formula  symmetry  theory  remark  result
hexagonal AlB2  P6/mmm  DFT (r2SCAN)  -  transparency bandwidth above the lowest plasmon energy 0.70 eV; width of the spectral range with hyperbolic behavior 0.17 eV; C*ab 14; lightness L* 81; CIELAB a* 5; CIELAB yellow-blue coordinate b* 13.1
orthorhombic Sc5As4S  Immm  DFT (r2SCAN)  -  transparency bandwidth above the lowest plasmon energy 0.00 eV; width of the spectral range with hyperbolic behavior 0.00 eV; C*ab 2; lightness L* 68.5; CIELAB a* -2; CIELAB yellow-blue coordinate b* 0.0
tetragonal Y5Bi4Se  I4/m  r2SCAN+rVV10  -  transparency bandwidth above the lowest plasmon energy 0.00 eV; width of the spectral range with hyperbolic behavior 0.00 eV; C*ab 2; lightness L* 69; CIELAB a* -2; CIELAB yellow-blue coordinate b* 1
hexagonal Rb3O  P63/mcm  DFT (r2SCAN)  -  transparency bandwidth above the lowest plasmon energy 0.15 eV; width of the spectral range with hyperbolic behavior 0.00 eV; C*ab 28; lightness L* 40; CIELAB a* 4; CIELAB yellow-blue coordinate b* 27
rhombohedral CaSb3O6  R-3  r2SCAN+rVV10  only of the mean ε  transparency bandwidth above the lowest plasmon energy 0.00 eV
cubic MgHf3N4  Pm-3m  DFT (r2SCAN)  -  transparency bandwidth above the lowest plasmon energy 1.01 eV; width of the spectral range with hyperbolic behavior 0.00 eV; C*ab 41; lightness L* 75; CIELAB a* -13; CIELAB yellow-blue coordinate b* 38
monoclinic Sc5Zr4N10  C2/m  DFT (r2SCAN)  -  transparency bandwidth above the lowest plasmon energy 0.83 eV; width of the spectral range with hyperbolic behavior 0.00 eV; C*ab 5; lightness L* 61; CIELAB a* -3; CIELAB yellow-blue coordinate b* -4
cubic perovskite BaVO3  -  DFT (r2SCAN)  -  transparency bandwidth above the lowest plasmon energy 1.11 eV; width of the spectral range with hyperbolic behavior 0.00 eV; C*ab 13; lightness L* 52; CIELAB a* -4; CIELAB yellow-blue coordinate b* -12
orthorhombic Ca2ScO3  Immm  DFT (r2SCAN)  -  transparency bandwidth above the lowest plasmon energy 3.12 eV; width of the spectral range with hyperbolic behavior 0.00 eV; C*ab 75; lightness L* 67; CIELAB a* 16; CIELAB yellow-blue coordinate b* 73
SrNbO3  Pnma  DFT (r2SCAN)  -  transparency bandwidth above the lowest plasmon energy 2.72 eV; width of the spectral range with hyperbolic behavior 0.00 eV; C*ab 87; lightness L* 62; CIELAB a* 50; CIELAB yellow-blue coordinate b* 71
Pr4AsSe3  I4/mmm  r2SCAN+rVV10  -  transparency bandwidth above the lowest plasmon energy 0.05 eV; width of the spectral range with hyperbolic behavior 0.00 eV; C*ab 31; lightness L* 41; CIELAB a* 29; CIELAB yellow-blue coordinate b* -12
tetragonal MgSc2S3  I4/mmm  DFT (r2SCAN)  -  transparency bandwidth above the lowest plasmon energy 1.04 eV; width of the spectral range with hyperbolic behavior 0.85 eV; C*ab 54; lightness L* 68.9; CIELAB a* 4; CIELAB yellow-blue coordinate b* 54
orthorhombic HfTi3N4  Cmmm  DFT (r2SCAN)  -  transparency bandwidth above the lowest plasmon energy 0.00 eV; width of the spectral range with hyperbolic behavior 0.00 eV; C*ab 45; lightness L* 89; CIELAB a* -7; CIELAB yellow-blue coordinate b* 45
rhombohedral Th2IrBr2  R-3m  DFT (r2SCAN)  -  transparency bandwidth above the lowest plasmon energy 0.00 eV; width of the spectral range with hyperbolic behavior 0.13 eV; C*ab 5; lightness L* 55; CIELAB a* 1; CIELAB yellow-blue coordinate b* -5
orthorhombic ZrSeBr  Pmmn  DFT (r2SCAN)  -  transparency bandwidth above the lowest plasmon energy 0.11 eV; width of the spectral range with hyperbolic behavior 1.59 eV; C*ab 11; lightness L* 53; CIELAB a* 7; CIELAB yellow-blue coordinate b* -9
3R-NbSe2  -  DFT (r2SCAN)  -  transparency bandwidth above the lowest plasmon energy 0.39 eV; width of the spectral range with hyperbolic behavior 0.00 eV; C*ab 10; lightness L* 65; CIELAB a* 1; CIELAB yellow-blue coordinate b* -10
rhombohedral Li4F3  R-3m  r2SCAN+rVV10  -  transparency bandwidth above the lowest plasmon energy 8.20 eV; width of the spectral range with hyperbolic behavior 2.70 eV; C*ab 5; lightness L* 83; CIELAB a* -1; CIELAB yellow-blue coordinate b* 4
orthorhombic CaNbO3  -  DFT (r2SCAN)  -  transparency bandwidth above the lowest plasmon energy 2.73 eV; width of the spectral range with hyperbolic behavior 0.00 eV; C*ab 58; lightness L* 39; CIELAB a* 53; CIELAB yellow-blue coordinate b* 22
tetragonal Sc2TiN3  I4/mmm  DFT (r2SCAN)  -  transparency bandwidth above the lowest plasmon energy 0.00 eV; width of the spectral range with hyperbolic behavior 0.00 eV; C*ab 13; lightness L* 52; CIELAB a* -8; CIELAB yellow-blue coordinate b* -9
trigonal NbSeS  P-3m1  r2SCAN+rVV10  -  transparency bandwidth above the lowest plasmon energy 0.54 eV; width of the spectral range with hyperbolic behavior 0.00 eV; C*ab 7; lightness L* 64; CIELAB a* 1; CIELAB yellow-blue coordinate b* -7
trigonal Li5H4  P-3m1  r2SCAN+rVV10  -  transparency bandwidth above the lowest plasmon energy 2.31 eV; width of the spectral range with hyperbolic behavior 1.23 eV; C*ab 6; lightness L* 35; CIELAB a* -1; CIELAB yellow-blue coordinate b* -6
tetragonal ZrTiN2  P4/mmm  DFT (r2SCAN)  -  transparency bandwidth above the lowest plasmon energy 0.00 eV; width of the spectral range with hyperbolic behavior 0.00 eV; C*ab 48; lightness L* 89; CIELAB a* -5; CIELAB yellow-blue coordinate b* 48
Ca3YSe4  Cmmm  r2SCAN+rVV10  -  transparency bandwidth above the lowest plasmon energy 2.16 eV; width of the spectral range with hyperbolic behavior 0.00 eV; C*ab 13; lightness L* 37; CIELAB a* -2; CIELAB yellow-blue coordinate b* -12
hexagonal TaS  P-6m2  DFT (r2SCAN)  -  transparency bandwidth above the lowest plasmon energy 0.00 eV; width of the spectral range with hyperbolic behavior 0.00 eV; C*ab 16; lightness L* 62; CIELAB a* 10; CIELAB yellow-blue coordinate b* -13